Calculated properties

Task: estimate the GGA-PBEsol result for Ga2SiSe [I-42d, No. 122] (+1% biaxial strain in the (100) plane) (remark: doubtful).
Answer: mean electronic relative permittivity 13.37 and long-wavelength refractive index (mean over directions) 3.656

Task: estimate the AK13 result for K3BrCl2F6 [C2/m, No. 12].
Answer: mean electronic relative permittivity 1.956 and long-wavelength refractive index (mean over directions) 1.399

Q: What does GGA-PBEsol give for HfSc2MgO6 [R3, No. 146]?
A: The mean electronic relative permittivity is 4.429, the long-wavelength refractive index (mean over directions) is 2.105 and the birefringence (extraordinary less ordinary index) is -0.070.

Task: estimate the r²SCAN+D3(BJ) result for TaGaBaO5 [C2/c, No. 15].
Answer: mean electronic relative permittivity 4.007 and long-wavelength refractive index (mean over directions) 2.002

Task: estimate the GGA-PBEsol result for KBrCl2 [P6_3/mmc, No. 194].
Answer: mean electronic relative permittivity 2.628, long-wavelength refractive index (mean over directions) 1.621 and birefringence (extraordinary less ordinary index) 0.568

Q: What does EV93 give for LaCN2F [Cmcm]?
A: The mean electronic relative permittivity is 4.191 and the long-wavelength refractive index (mean over directions) is 2.047.

Q: What does GGA-PBEsol give for BiTl2YSe4 [P2/m, No. 10] (remark: doubtful)?
A: The mean electronic relative permittivity is 13.15 and the long-wavelength refractive index (mean over directions) is 3.627.

Q: What does GGA-PBEsol give for Cs2SnBrCl3I2 [Fmm2] (remark: doubtful)?
A: The mean electronic relative permittivity is 3.750 and the long-wavelength refractive index (mean over directions) is 1.937.

Q: What does SG4 give for NaK3S4O10 [Pm, No. 6]?
A: The mean electronic relative permittivity is 2.525 and the long-wavelength refractive index (mean over directions) is 1.589.

Q: What does GGA-PBEsol give for MgCdHgS3 [Imm2] (remark: doubtful)?
A: The mean electronic relative permittivity is 6.469, the mean lattice thermal conductivity at 300 K is 2.611 W/(m K), the mean lattice thermal conductivity at 300 K with a single isotope of each element is 2.659 W/(m K) and the long-wavelength refractive index (mean over directions) is 2.543.

Q: What does DFT-LDA give for Ta2PbO6 [P4/mmm, No. 123]?
A: The mean electronic relative permittivity is 6.054, the long-wavelength refractive index (mean over directions) is 2.460 and the birefringence (extraordinary less ordinary index) is -0.075.

Q: What does r2SCAN meta-GGA give for PbCa2SrTe4 [P2/m, No. 10]?
A: The mean electronic relative permittivity is 7.289 and the long-wavelength refractive index (mean over directions) is 2.700.

Task: estimate the GGA-PBEsol result for Ba4As2HBr [R-3m, No. 166] (-1.5% biaxial strain in the (0001) plane) (remark: doubtful).
Answer: mean electronic relative permittivity 7.154 and long-wavelength refractive index (mean over directions) 2.675

Q: What does SOGGA11 give for InAlN2 [P-4m2, No. 115] (+3% uniaxial strain along [100]) (remark: doubtful)?
A: The mean electronic relative permittivity is 6.179 and the long-wavelength refractive index (mean over directions) is 2.486.

Task: estimate the r2SCAN meta-GGA result for AgLuFr2Br6 [Fm-3m, No. 225].
Answer: mean electronic relative permittivity 3.435, long-wavelength refractive index (mean over directions) 1.853 and birefringence (extraordinary less ordinary index) 0.000

Task: estimate the r2SCAN meta-GGA result for GaY2Sc3N6 [P-6m2, No. 187].
Answer: mean electronic relative permittivity 6.676 and long-wavelength refractive index (mean over directions) 2.584

Task: estimate the DFT-LDA result for ZnCdMg2S4 [P-42m, No. 111].
Answer: mean electronic relative permittivity 5.159, long-wavelength refractive index (mean over directions) 2.271 and birefringence (extraordinary less ordinary index) -0.035

Task: estimate the GGA-PBEsol result for AuAgY2Ca2Se2Te4 [Amm2, No. 38] (remark: doubtful).
Answer: mean electronic relative permittivity 11.05 and long-wavelength refractive index (mean over directions) 3.324

Q: What does GGA-PBEsol give for Y3BiO2S4 [Cm]?
A: The mean electronic relative permittivity is 8.161 and the long-wavelength refractive index (mean over directions) is 2.857.

Task: estimate the GGA-PBEsol result for Ag2YLaSr2Se6 [Cm, No. 8] (on the lattice of Sr2YLuAg2Se6) (remark: doubtful).
Answer: mean electronic relative permittivity 8.485 and long-wavelength refractive index (mean over directions) 2.913

Task: estimate the r²SCAN+D4 result for Bi2La2O4SeS [Pm, No. 6].
Answer: mean electronic relative permittivity 6.206 and long-wavelength refractive index (mean over directions) 2.491

Task: estimate the r²SCAN+D3(BJ) result for NbBiO4 [Cmc2_1, No. 36] (+2.25% uniaxial strain along [010], other dimensions held).
Answer: mean electronic relative permittivity 5.837 and long-wavelength refractive index (mean over directions) 2.416

Task: estimate the GGA-PBEsol result for GaAlIn2B2P6 [P1, No. 1] (remark: doubtful).
Answer: mean electronic relative permittivity 11.21 and long-wavelength refractive index (mean over directions) 3.349

Task: estimate the r2SCAN meta-GGA result for CsRbAuAs [Ama2].
Answer: mean electronic relative permittivity 6.189 and long-wavelength refractive index (mean over directions) 2.488

Q: What does r2SCAN meta-GGA give for YAgS2 [P3m1]?
A: The mean electronic relative permittivity is 6.204 and the long-wavelength refractive index (mean over directions) is 2.491.

Task: estimate the AK13 result for Li2Na2K4TeSe3 [Fmm2, No. 42].
Answer: mean electronic relative permittivity 3.108 and long-wavelength refractive index (mean over directions) 1.763

Task: estimate the GGA-PBEsol result for Ca2SnS3 [Immm].
Answer: mean electronic relative permittivity 9.128 and long-wavelength refractive index (mean over directions) 3.021

Q: What does DFT-LDA give for SrCaICl3 [R3m, No. 160]?
A: The mean electronic relative permittivity is 3.266, the long-wavelength refractive index (mean over directions) is 1.807 and the birefringence (extraordinary less ordinary index) is -0.029.

Task: estimate the GGA-PBEsol result for SrRbCsSe2O8 [R3m, No. 160].
Answer: mean electronic relative permittivity 2.904, long-wavelength refractive index (mean over directions) 1.704 and birefringence (extraordinary less ordinary index) -0.018

Q: What does GGA-PBEsol give for K2Sb2SSe3 [P1, No. 1] (remark: doubtful)?
A: The mean electronic relative permittivity is 6.829 and the long-wavelength refractive index (mean over directions) is 2.613.

Task: estimate the GGA-PBEsol result for Zn3SSeTe [Cm, No. 8] (+1.12% shear strain between [001] and [010]) (remark: doubtful).
Answer: mean electronic relative permittivity 7.644 and long-wavelength refractive index (mean over directions) 2.765

Task: estimate the r2SCAN meta-GGA result for Au2ThCs2Te4 [C2/m, No. 12] (remark: doubtful).
Answer: mean electronic relative permittivity 6.286 and long-wavelength refractive index (mean over directions) 2.507